formula  system  theory  remark  result
a-In-Ga-O (cation ratio In:Ga = 1:5)  O atom (bonded to 1 In and 2 Ga; to 3 Ga without the defect; 3.99 Å from the defect) at interstitial H (charge -1; as a hydroxyl; nearest metals Ga at 2.6 Å, Ga at 2.6 Å, Ga at 2.7 Å, Ga at 2.8 Å and Ga at 3.0 Å)  HSE06 on r2SCAN geometries  such values missed their lab check; a learned potential made the glass; metals trap two of the electrons, and in HSE06 such forms are almost never as stable as charge +1; includes a lasting rearrangement of the glass  ¹⁷O QCC (C_Q) 2.48 MHz
amorphous 2:1:3 indium-gallium-zinc oxide  O atom (bonded to 2 In and 2 Zn; 3.58 Å from the defect) at an O vacancy (charge 0; the missing O was bonded to 1 In and 3 Zn; nearest metals In at 1.4 Å, Zn at 1.9 Å, Zn at 2.0 Å, Zn at 2.2 Å and Zn at 3.2 Å)  HSE06 on r2SCAN geometries  such values missed their lab check; a learned potential made the glass  ¹⁷O QCC (C_Q) -2.88 MHz
amorphous 3:1:1 indium-gallium-zinc oxide  O atom (bonded to 3 In and 1 Zn at 2.02 to 2.26 Å), quenched, defect-free, sample ID 7  r²SCAN  such values missed their lab check; a learned potential made the glass  ¹⁷O QCC (C_Q) 2.15 MHz; quadrupole asymmetry parameter η 0.37
amorphous In-Ga-Zn oxide (In:Ga:Zn = 3:2:1)  O atom (bonded to 1 In and 2 Ga; 2.29 Å from the defect) at interstitial H (charge -1; as H on metal; nearest metals In at 1.8 Å, Ga at 1.9 Å, Ga at 2.3 Å, In at 2.6 Å and Ga at 3.7 Å)  HSE06 on r2SCAN geometries  such values missed their lab check; a learned potential made the glass; usually not the lowest form at this charge; includes a lasting rearrangement of the glass  ¹⁷O QCC (C_Q) 4.23 MHz
amorphous 2:3:1 indium-gallium-zinc oxide  O atom (bonded to 2 In and 2 Zn; 2.91 Å from the defect) at an O vacancy (charge 0; the missing O was bonded to 3 In; nearest metals In at 1.8 Å, In at 2.0 Å, In at 2.5 Å, Zn at 3.4 Å and Ga at 3.5 Å)  LAK on r2SCAN geometries  such values missed their lab check; a learned potential made the glass  ¹⁷O QCC (C_Q) 2.47 MHz
a-Ga-Zn-O (cation ratio Ga:Zn = 1:1)  O atom (of a hydroxyl; neighbours Zn at 1.94 Å (which has 4 O), Zn at 2.08 Å (4 O), Zn at 2.20 Å (4 O); H at 0.968 Å; 0.97 Å from the defect) at interstitial H (charge +1; as a hydroxyl; nearest metals Zn at 2.3 Å, Zn at 2.4 Å, Zn at 2.4 Å, Zn at 2.6 Å and Ga at 3.6 Å)  LAK on r2SCAN geometries  such values missed their lab check; a learned potential made the glass  ¹⁷O QCC (C_Q) -6.24 MHz; quadrupole asymmetry parameter η 0.47
amorphous 1:2:1 indium-gallium-zinc oxide  O atom (bonded to 1 In, 1 Ga and 2 Zn; 3.92 Å from the defect) at interstitial H (charge -1; as H on metal; nearest metals Ga at 1.6 Å, Ga at 1.8 Å, Ga at 2.8 Å, In at 3.0 Å and Ga at 3.2 Å)  LAK on r2SCAN geometries  such values missed their lab check; a learned potential made the glass; usually not the lowest form at this charge  ¹⁷O QCC (C_Q) -2.36 MHz
amorphous 1:1:2 indium-gallium-zinc oxide  O atom (bonded to 1 In and 2 Ga; 2.95 Å from the defect) at an O vacancy with one H 3.4 Å away (charge -1; as H on metal; the missing O was bonded to 1 Ga and 3 Zn; the metals nearest to the vacant site are Zn at 1.5 Å, Ga at 1.6 Å, Zn at 2.8 Å, Zn at 3.3 Å and Zn at 3.4 Å)  r²SCAN  such values missed their lab check; a learned potential made the glass; metals trap two of the electrons, and in HSE06 such forms are almost never as stable as charge +1  ¹⁷O QCC (C_Q) 5.84 MHz; quadrupole asymmetry parameter η 0.51
a-In-Zn-O (cation ratio In:Zn = 1:2)  O atom (bonded to 4 Zn; 3.04 Å from the defect) at an O vacancy holding one H (charge -1; as H on metal; the missing O was bonded to 4 Zn; nearest metals Zn at 1.8 Å, Zn at 1.8 Å, Zn at 2.0 Å, Zn at 2.1 Å and Zn at 2.9 Å)  LAK on r2SCAN geometries  such values missed their lab check; a learned potential made the glass; it may ionize in a larger cell; metals trap two of the electrons, and in HSE06 such forms are almost never as stable as charge +1  ¹⁷O QCC (C_Q) -1.51 MHz
amorphous Ga2O3  O atom (bonded to 3 Ga; 3.67 Å from the defect) at interstitial H (charge +1; as a hydroxyl; nearest metals Ga at 2.5 Å, Ga at 2.5 Å, Ga at 2.7 Å, Ga at 2.9 Å and Ga at 3.1 Å)  r²SCAN  such values missed their lab check; a learned potential made the glass  ¹⁷O QCC (C_Q) 5.77 MHz; quadrupole asymmetry parameter η 0.35
a-In-Ga-O (cation ratio In:Ga = 2:1)  O atom (bonded to 3 In; 2.48 Å from the defect) at interstitial H (charge -1; as H on metal; nearest metals In at 1.8 Å, In at 1.9 Å, In at 2.9 Å, In at 3.0 Å and Ga at 3.7 Å)  LAK on r2SCAN geometries  such values missed their lab check; a learned potential made the glass; usually not the lowest form at this charge  ¹⁷O QCC (C_Q) 4.33 MHz
amorphous 3:1:2 indium-gallium-zinc oxide  O atom (bonded to 3 In and 1 Zn; 3.29 Å from the defect) at two interstitial H from a split H2 (charge 0; as one H on metal and a hydroxyl; the metals nearest to either H are Zn at 1.6 Å, Zn at 1.9 Å, Ga at 2.3 Å, Zn at 2.5 Å and In at 2.7 Å)  r²SCAN  such values missed their lab check; a learned potential made the glass; includes a lasting rearrangement of the glass  ¹⁷O QCC (C_Q) -1.40 MHz; quadrupole asymmetry parameter η 0.63